DFT results

Q³ α-cristobalite SiO2(101) surface (4.9 SiOH nm⁻²), band of the O-H stretch of hydrogen-bonded OH bonded to Si (one mode per cell) at the reacting site after the step O-HfI3* + H2S → O-HfI2(SH)* + HI (earlier: HfI4 binds at O-H and loses I as HI), 1.6 nm² cell / r2SCAN+rVV10 (remark: the product may have lower forms) / mean length of the stretching bonds: 0.979 Å / Cartesian force constant between the bond's two atoms (along the bond): 40.5 eV/Å² / hydrogen-bond length from H to S: 2.23 Å